Calculations on the interface of AlAs0.375Sb0.625 with GaAs0.6875Sb0.3125, coherently strained to (001)-oriented InP with HSE06 with spin–orbit coupling yield a ΔEc (GaAs0.6875Sb0.3125 relative to AlAs0.375Sb0.625) of -0.543 eV, a ΔEv (AlAs0.375Sb0.625 relative to GaAs0.6875Sb0.3125) of -0.243 eV, a theoretical energy gap of AlAs0.375Sb0.625 of 1.414 eV and a theoretical energy gap of GaAs0.6875Sb0.3125 of 0.628 eV. With r2SCAN+rVV10, we obtain for CaZrO3(010) (Pnma) grown on BaTiO3(100) (P4mm) a work of separation of 2.94 J m-2, a smallest cross-interface atomic separation of 1.91 angstrom and an interface dipole potential step ΔV of -2.13 eV.